Simulation summary

formula  case  functional  remark  ΔBE(Zn 2p3/2) vs. the substrate peak [eV]
hydroxylated wurtzite ZnO(0001), with 5.6 bridging OH per nm²  surface Zn atom (bonded to 4 O; 1.2 Å below the adsorbate-free surface's top heavy atom) beside intact adsorbed trisilylamine, coverage 0.92 per nm²  HSE06 ΔSCF on r2SCAN+rVV10 geometries  its lab check passed, but had no case like this; the slab has an unscreened polarization field; the slab's own field lowers the top's lines by roughly 0.2 eV against the substrate's; at best metastable, as a reacted form is lower; a bond of the surface opens  0.60